First-principles data

* Br6Hf2Po in C2/m: r²SCAN+rVV10 density ρ 5.98 g/cc, signed distance to the hull of all other phases (positive above) 31 meV per atom, cohesive energy per atom 4.13 eV per atom
* KNb3O6 in Immm: DFT-r2SCAN magnetization M 0.00 μB per atom
* Ba2GaZn3 in P6/mmm: DFT-r2SCAN V/N 28.7 A^3/atom
* FeIrO7Ra3 in I4mm: r²SCAN+U calculated band gap 0.00 eV
* Sr3Ge2O7 in I4/mmm, no spin: DFT-r2SCAN V/N 12.1 A^3/atom
* sederholmite (NiSe): DFT-r2SCAN density ρ 7.08 g/cc, signed distance to the hull of all other phases (positive above) -13 meV per atom, cohesive energy per atom 3.94 eV per atom [observed: density 7.2 g/cm³ (hexagonal, 298 K); NiSe (phase not stated): cohesive energy 728 kJ/mol (heats of formation)]
* CrH2MnO4 in P1: r²SCAN+U calculated minimum direct band gap 1.51 eV
* BeLiO4Ru in Pnma: DFT-r2SCAN V/N 9.0 A^3/atom